Relaxed structures from a DFT study of the reaction AlH(CH3)2* → Al(CH3)2* + H* on Al-terminated Al3Ti(110) precovered with 6.4 I per nm²

They can include metastable forms and reference structures, such as a clean host or a free molecule. Learned potentials proposed many of the starting structures, and made any amorphous part.

A slab (Al66I9Ti18), relaxed in rev-vdW-DF2 with the first 48 atoms held:
93
Lattice="10.842 0 0 -2.7105 12.9145 0 0 0 27.5" pbc="T T F"
Al 1.355 2.152 6
Al 4.066 2.152 6
Al 6.776 2.152 6
Al 9.487 2.152 6
Al -1.355 6.457 6
Al 1.355 6.457 6
Al 4.066 6.457 6
Al 6.776 6.457 6
Al -1.355 10.762 6
Al 1.355 10.762 6
Al 4.066 10.762 6
Al 6.776 10.762 6
Al 0 0 7.355
Ti 2.711 0 7.355
Al 5.421 0 7.355
Ti 8.132 0 7.355
Ti 0 4.305 7.355
Al 2.71 4.305 7.355
Ti 5.421 4.305 7.355
Al 8.132 4.305 7.355
Al 0 8.61 7.355
Ti 2.711 8.61 7.355
Al 5.421 8.61 7.355
Ti 8.131 8.61 7.355
Al 1.355 2.152 8.71
Al 4.066 2.152 8.71
Al 6.776 2.152 8.71
Al 9.487 2.152 8.71
Al -1.355 6.457 8.71
Al 1.355 6.457 8.71
Al 4.066 6.457 8.71
Al 6.776 6.457 8.71
Al -1.355 10.762 8.71
Al 1.355 10.762 8.71
Al 4.066 10.762 8.71
Al 6.776 10.762 8.71
Ti 0 0 10.066
Al 2.711 0 10.066
Ti 5.421 0 10.066
Al 8.132 0 10.066
Al 0 4.305 10.066
Ti 2.71 4.305 10.066
Al 5.421 4.305 10.066
Ti 8.132 4.305 10.066
Ti 0 8.61 10.066
Al 2.711 8.61 10.066
Ti 5.421 8.61 10.066
Al 8.131 8.61 10.066
Al 1.343 2.152 11.411
Al 4.065 2.187 11.396
Al 6.784 2.167 11.36
Al 9.474 2.168 11.368
Al -1.339 6.445 11.374
Al 1.355 6.457 11.374
Al 4.05 6.469 11.375
Al 6.776 6.457 11.434
Al -1.356 10.73 11.395
Al 4.079 10.745 11.368
Al 6.768 10.748 11.361
Al 1.368 10.762 11.412
Ti 2.71 0.001 12.705
Ti 8.133 0 12.704
Ti -0.018 4.266 12.839
Ti 5.394 4.294 12.844
Ti 2.727 8.646 12.838
Ti 8.158 8.617 12.845
Al 10.832 0.027 12.929
Al 2.677 4.278 12.911
Al 8.098 4.295 12.924
Al 0.033 8.635 12.913
Al 5.453 8.614 12.926
Al 2.72 12.886 12.932
Al 6.749 2.106 14.02
Al 4.112 6.397 13.999
Al 1.355 6.456 13.993
Al 9.439 6.511 13.995
Al 6.803 10.803 14.02
Al 4.02 2.001 14.057
Al 9.495 2.13 14.068
Al 4.055 10.778 14.064
Al -1.307 10.916 14.054
Al 1.35 2.07 14.202
Al 1.36 10.842 14.203
Al 6.776 6.452 14.261
I 4.456 3.668 16.035
I -0.177 5.162 15.984
I 2.888 7.755 15.983
I -1.774 9.251 16.025
I 8.046 2.092 16.388
I 5.491 10.847 16.384
I 1.099 1.386 16.712
I 1.59 11.511 16.718
I 6.776 6.454 16.878
